DFT results

## clean silicon (001) 2×1 surface under an equibiaxial in-plane strain of +3.0%, neutral S atom on Si's site, 2.51 nm² cell
RPBE//r²SCAN+rVV10 results
remark: r2SCAN+rVV10 missed its lab check; a bare dimer is flat rather than buckled in some state; on this stretched face a flat dimer may be lower; the dopant has lost some of that site's bonds; the reference's carrier lies at the surface, so it depends on that one's depth
segregation energy from the ninth atomic layer to the top atomic layer (negative if favourable): -2.71 eV
segregation energy from the ninth atomic layer to the third atomic layer (under a dimer row) (negative if favourable): -1.14 eV